Calculated properties

Q: What does r²SCAN with HSE06 band edges give for a Be substitutional on B in YAB (yttrium aluminum borate) (R32) (Wyckoff position 9e at (0.56, 0, 0.5)) (remark: further charges may be stable)?
A: The emission width at 300 K (electron capture at charge 0) is 0.85 eV.

Task: estimate the r²SCAN with HSE06 band edges result for a N substitutional on S in rock salt calcium sulphide (Fm3̄m) (remark: further charges may be stable).
Answer: emission width at 300 K (electron capture at charge 0) 0.49 eV

Task: estimate the r²SCAN with HSE06 band edges result for a Rh substitutional on Hf in ferroelectric orthorhombic hafnium dioxide (remark: further charges may be stable).
Answer: emission width at 300 K (hole capture at charge -2) 0.69 eV

Task: estimate the r²SCAN with HSE06 band edges result for a Nb substitutional on Hf in triclinic ordered Hf₀.₈₇₅Zr₀.₁₂₅O₂ (P1̄) (Wyck. 2i, x/a = 0.33, y/b = 0.09, z/c = 0.97).
Answer: emission width at 300 K (hole capture at charge 0) 0.63 eV